First-principles data

rev-vdW-DF2 predicts that the reaction Ru(tmm)(CO)3(g) + SiH3CH3(g) → RuSi(s) + 5/3 CH3CCH(g) + 3 CO(g) + 8/3 H2(g) (tmm: trimethylenemethane) (remark: this method missed its lab check, putting depositions too far uphill) has an electronic energy change of the reaction, ΔE of 4.41 eV, a Gibbs reaction energy at 200 °C, all gases at 1 bar each of 0.32 eV, a Gibbs reaction energy at 300 °C, all gases at 1 bar each of -0.42 eV and a Gibbs reaction energy at 400 °C, all gases at 1 bar each of -1.16 eV.
r2SCAN+rVV10//rev-vdW-DF2 gives the reaction TiI4(g) + 4 SiHCl3(g) + 2 H2(g) → TiSi2(s) + 2 SiCl4(g) + 4 HCl(g) + 4 HI(g) (remark: this method missed its lab check, putting depositions too far uphill) an electronic energy change of the reaction, ΔE of 6.23 eV, a Gibbs reaction energy at 200 °C, all gases at 1 bar each of 4.35 eV, a Gibbs reaction energy at 300 °C, all gases at 1 bar each of 3.99 eV and a Gibbs reaction energy at 400 °C, all gases at 1 bar each of 3.64 eV.
rev-vdW-DF2 gives the reaction IrCp(CO)2(g) + 1/2 H2(g) → Ir(s) + CpH(g) + 2 CO(g) (remark: this method missed its lab check, putting depositions too far uphill) an electronic energy change of the reaction, ΔE of 1.17 eV, a Gibbs reaction energy at 200 °C, all gases at 1 bar each of 0.04 eV, a Gibbs reaction energy at 300 °C, all gases at 1 bar each of -0.18 eV and a Gibbs reaction energy at 400 °C, all gases at 1 bar each of -0.40 eV.
rev-vdW-DF2 predicts that the reaction Rh(EtCp)(cod)(g) + 15 O2(g) → Rh(s) + 15 CO2(g) + 21/2 H2(g) (cod: 1,5-cyclooctadiene) (remark: this method missed its lab check, putting depositions too far uphill) has an electronic energy change of the reaction, ΔE of -58.01 eV, a Gibbs reaction energy at 200 °C, all gases at 1 bar each of -64.90 eV, a Gibbs reaction energy at 300 °C, all gases at 1 bar each of -66.02 eV and a Gibbs reaction energy at 400 °C, all gases at 1 bar each of -67.17 eV.
RPBE//rev-vdW-DF2 predicts that the reaction Ni(tmeda)Cl2(g) + 5 SiH2I2(g) → NiSi2(s) + tmeda(g) + 1/2 SiCl4(g) + 5/2 SiI4(g) + 5 H2(g) (tmeda: tetramethylethylenediamine) (remark: this method missed its lab check, putting depositions too far uphill) has an electronic energy change of the reaction, ΔE of -1.69 eV, a Gibbs reaction energy at 200 °C, all gases at 1 bar each of -3.17 eV, a Gibbs reaction energy at 300 °C, all gases at 1 bar each of -3.43 eV and a Gibbs reaction energy at 400 °C, all gases at 1 bar each of -3.70 eV.
r2SCAN+rVV10//rev-vdW-DF2 predicts that the reaction Mo(CH2CHCH2)Cp(CO)2(g) + 8 H2O(g) → Mo(s) + 10 CO(g) + 13 H2(g) (remark: this method missed its lab check, putting depositions too far uphill) has an electronic energy change of the reaction, ΔE of 16.60 eV, a Gibbs reaction energy at 200 °C, all gases at 1 bar each of 4.82 eV, a Gibbs reaction energy at 300 °C, all gases at 1 bar each of 2.96 eV and a Gibbs reaction energy at 400 °C, all gases at 1 bar each of 1.08 eV.
optB88-vdW//rev-vdW-DF2 predicts that Co(CO)$_{4}$(g) + SiH$_{2}$I$_{2}$(g) → CoSi(s) + 4 CO(g) + 2 HI(g) (remark: this method missed its lab check, putting depositions too far uphill) has an electronic energy change of the reaction, ΔE of 2.52 eV, a Gibbs reaction energy at 200 °C, all gases at 1 bar each of -0.15 eV, a Gibbs reaction energy at 300 °C, all gases at 1 bar each of -0.65 eV and a Gibbs reaction energy at 400 °C, all gases at 1 bar each of -1.14 eV.
r2SCAN+rVV10//rev-vdW-DF2 predicts that the reaction 3 MoO2Cl2(g) + 5 Si2Cl6(g) + 6 H2(g) → Mo3Si(s) + 9 SiCl4(g) + 6 H2O(g) (remark: this method missed its lab check, putting depositions too far uphill) has an electronic energy change of the reaction, ΔE of -5.91 eV, a Gibbs reaction energy at 200 °C, all gases at 1 bar each of -5.39 eV, a Gibbs reaction energy at 300 °C, all gases at 1 bar each of -5.46 eV and a Gibbs reaction energy at 400 °C, all gases at 1 bar each of -5.51 eV.